DFT results

At the a collision-limit estimate on CCSD(T)//PBE0-D3(BJ) with Lindemann falloff level, the gas-phase reaction Al(CH3O)I2 → Al(CH3O)I + I (remark: not checked against measurements) shows a log10 of an upper bound on the rate constant in s⁻¹ (300 °C, in 100 Pa of N2) of -13.8.